Simulation summary

KGdTe4 (space group #125) (temperature: 300 K) was studied in r2SCAN+rVV10, where its third-order force as a percentage of the second-order force for classical thermal displacements equals 21, its percentage of the inverse lifetime of heat-carrying phonons due to four-phonon collisions equals 6 and its 100 × κ_C/(κ_P + κ_C) equals 7.
Within r2SCAN+rVV10, AgIn2AsTe2 (space group I-4m2) (at 300 K) is found to have a third-order force as a percentage of the second-order force for classical thermal displacements of 22, a percentage of the inverse lifetime of heat-carrying phonons due to four-phonon collisions of 29 and a 100 × κ_C/(κ_P + κ_C) of 4.